In experiments on unstrained MgSe (zinc blende, F-43m), the band gap is 4.05 eV (300 K). WC predicts that zinc blende MgSe (+2.4% isotropic strain within the (001) plane) has a calculated band gap of 2.46 eV.
HSE06 predicts that Cu4 Sn1 (space group I4/m, #87) (+1.6% isotropic strain within the (001) plane) has a calculated band gap of 0.00 eV.
HSE06 gives Cl1 I1 Rb1 (space group P-1, #2) a calculated band gap of 2.88 eV.
optB88-vdW predicts that C6 Nb2 Ta3 V1 (space group P3m1, #156) (same cell size and shape as HfTa3Nb2C6) has a calculated band gap of 0.00 eV.
In the lab, N4 Ti3 (phase not stated) shows an optical gap of 0.93 eV. HSE06 predicts that N4 Ti3 (space group R-3m, #166) has a calculated band gap of 0.55 eV.
HSE12s predicts that C1 Ca1 Ni1 (space group P4_2/mmc, #131) (same cell size and shape as CaNiN) has a calculated band gap of 0.00 eV.
HSE06 predicts that Br2 Rb1 (space group I4/mmm, #139) has a calculated band gap of 3.33 eV.
PBEsol gives ordered Rb0.75Li0.25I2 (space group Cm, #8) a calculated band gap of 1.30 eV.